DFT results

When tetragonal Sr3Lu2O5Te (P4/mmm, #123) (at the lattice parameters of Sr3Sc2O5Te) is calculated with DFT (r2SCAN), the elastic constant C11 is 155.2 GPa, the elastic constant C12 is 192.5 GPa, the elastic constant C13 is 79.61 GPa, the elastic constant C33 is 126.8 GPa and the elastic constant C44 is 38.70 GPa.

When rhombohedral YAl3N4 (R3m, #160) is calculated with DFT (r2SCAN) (remark: doubtful: the cell is unstable against strain in DFT), the elastic constant C11 is 259.6 GPa, the elastic constant C12 is 144.7 GPa, the elastic constant C13 is 78.68 GPa, the elastic constant C33 is 413.1 GPa and the elastic constant C44 is -233.0 GPa.